Computed values

At the r2SCAN+rVV10 level, ordered Ga0.5Al1.5O3 (P-1) shows a B_0 of 202 GPa. According to r2SCAN+rVV10, Sn2GeAs4 (P-42_1m) (nonmagnetic calculation) has an enthalpy of formation of -0.02 eV per atom. At the DFT (r2SCAN) level, the (010) surface of MoNbBaKO6 (Fddd) shows a surface energy σ of 1.34 J/m2. At the r2SCAN+rVV10 level, AlNa4NH4 (P4/mmm) shows a calculated E_gap of 0.21 eV. At the DFT (r2SCAN) level, ZrLuO3F (R-3m) shows an ion-clamped dielectric constant (r²SCAN) of 4.18. According to DFT (r2SCAN), the (010) surface of ClF5 (Pnma) has a surface energy σ of 0.01 J/m2. According to r2SCAN+U, MnFeSc2O6 (Cm) (remark: the magnetic order is undecided) has a largest atom-resolved magnetic moment of 3.86 μ_B, a spontaneous magnetization of 0.25 T and an energy gain of the FM state over the most stable alternative spin configuration of -150 meV per magnetic atom. At the r2SCAN+U level, lanthanum titanium ruthenium oxide (LaTiRuO6) (P312) shows a calculated density of 5.34 g/cc and an energy relative to competing phases of -13 meV atom⁻¹.